Computed values

ZrSeS in P3m1 by rev-vdW-DF2 => net spin moment 0.0 Bohr magnetons per atom
Li$_{2}$BaMg$_{10}$ in Fmmm, No. 69 by r²SCAN => net spin moment 0.0 Bohr magnetons per atom